First-principles data

TiNb3Co4Ni2Al2 (Cm) / LDA (remark: doubtful: it includes the strain energy of another functional's geometry) / excess enthalpy over a mechanical mixture of Cmmm Ti2Co2NiAl and Cmmm Nb2Co2NiAl: 16.65 meV/atom